First-principles data

According to GGA-PBEsol, CaZnSi (P63/mmc) (-2.25% biaxial strain in the (0001) plane, other dimensions held) has a N(E) within ~0.2 eV of E$_{F}$ of 0.274 states/eV per atom, an energy difference ΔE with respect to the unstrained lattice of 13.91 meV atom⁻¹ and a mean biaxial stress (tension positive) of -4.867 GPa.